{"formula": "diamond cubic Si", "case": "Tc_Si defect, charge +1, spin 1, about Td symmetry, nucleus: Si with 4 Si at 2.35 to 2.37 Å, 3.89 Å from the atom with the most spin, mean of 12 alike", "xc": "PBEsol on HSE06 geometries", "remark": "not fully relaxed; another electronic state than HSE06's; not a gapped ground state in this method", "site spin magnetisation (Voronoi-cell integration) [electrons]": 0.010}
{"formula": "4H-SiC", "case": "N_i defect, 4H polytype, charge 0, spin 1/2, about Cs symmetry, nucleus: Si with 1 N at 1.71 Å and 3 C at 1.84 to 1.91 Å, 2.52 Å from the atom with the most spin, mean of 2 alike", "xc": "DFT-HSE06", "site spin magnetisation (Voronoi-cell integration) [electrons]": 0.023, "local s-channel spin population (PAW-sphere projection) [electrons]": 0.008, "net p-electron spin within the atom's projector augmented-wave sphere [electrons]": 0.009, "d contribution to the site's PAW-sphere spin magnetisation [electrons]": 0.008}